Q: What does r²SCAN give for K2ThW3O12 [R-3m]?
A: The DOS effective mass md* of the conduction band is 7.4 mₑ, the effective density of states at the conduction band edge at 300 K is 5.1e+20 cm^-3, the E_CB2 − E_CB1 is 0.00 eV, the mh* is 2.2 mₑ, the mh* (DOS) is 6.8 mₑ and the Nv at 300 K is 4.5e+20 cm^-3.

Task: estimate the r²SCAN result for Lu2Pt [#62].
Answer: ρλ along the worst axis 41.4 ×10⁻¹⁶ Ω m²

Q: What does r2SCAN+rVV10 give for InHS [#12]?
A: The distance to the convex hull is 26 meV/atom, the cohesive energy is 3.13 eV/atom and the calculated density is 3.65 g/cc.

Task: estimate the r²SCAN result for TiCu4Sn [#216].
Answer: Re(ε) at 633 nm -15 and imaginary part of the dielectric function at 633 nm 32

Q: What does r²SCAN give for Ca3Ni4P4 [#71]?
A: The V/N is 15.8 Å^3/atom.

Q: What does r2SCAN+rVV10 give for C10H15Cl2CrO [P-1]?
A: The main component Vzz of the EFG tensor at Cr is 2.89 ×10²¹ V/m², the quadrupole asymmetry parameter for chromium is 0.93, the modulus of the chromium nuclear quadrupole coupling e²Qq/h is 10.5 MHz, the highest zero-field quadrupole resonance frequency of the Cr nuclei is 5.95 MHz, the main component Vzz of the EFG tensor at O is -5.73 ×10²¹ V/m² and the quadrupole asymmetry parameter for oxygen is 0.20.

Q: What does r²SCAN give for Cu2Au2Zn [C2/m] (remark: metallic, and in good metals electrons carry most of the heat)?
A: The Pugh ratio (K/G) is 5.08, the longitudinal acoustic velocity is 3.72 km/s, the transverse speed of sound is 1.47 km/s, the average speed of sound is 1.66 km/s, the characteristic Debye temperature Θ is 204 K and the κ_min is 0.63 W/m·K.

Q: What does r²SCAN give for inverse Heusler Mn2NiAl?
A: The total magnetic moment per atom is 0.15 μ_B/atom.